First-principles data

## Th6In2O in Fm-3m
r2SCAN meta-GGA results
remark: the crystal is unstable
energy released on reaction with solid magnesium: 4.18 eV per Mg atom

## Y2Nb3Si4 in Pnma
r2SCAN meta-GGA results
energy released on reaction with solid magnesium: 0.00 eV per Mg atom
first-step mass gain due to Mg uptake: 0.0 %

## Zr13Be4B22 in P-6
r2SCAN meta-GGA results
energy released on reaction with solid magnesium: 0.00 eV per Mg atom
first-step mass gain due to Mg uptake: 0.0 %

## Mg2TiIr2 in I4/mmm
r2SCAN meta-GGA results
energy released on reaction with solid magnesium: 0.01 eV per Mg atom
first-step mass gain due to Mg uptake: 37.5 %

## Ti3WO in Pm-3m
r2SCAN meta-GGA results
remark: the crystal is unstable
energy released on reaction with solid magnesium: 3.45 eV per Mg atom

## NdPtAl in Pnma
r2SCAN meta-GGA results
energy released on reaction with solid magnesium: 0.13 eV per Mg atom
first-step mass gain due to Mg uptake: 3.3 %

## Y2CTe in P63/mmc
r2SCAN+rVV10 results
energy released on reaction with solid magnesium: 0.00 eV per Mg atom
first-step mass gain due to Mg uptake: 0.0 %

## YMgPt in P-62m
r2SCAN meta-GGA results
energy released on reaction with solid magnesium: 0.02 eV per Mg atom
first-step mass gain due to Mg uptake: 17.3 %